DFT results

[PBE+D3(BJ)] ZrPtS4 [#10], (100)-plane biaxial strain: -3%: lattice constant a = 5.746 Å, lattice constant b = 3.501 Å, lattice constant c = 5.653 Å, density = 6.063 g/cm³, mean distance to the nearest neighbour = 2.441 Å, shortest distance from S to its first shell of neighbours = 2.410 Å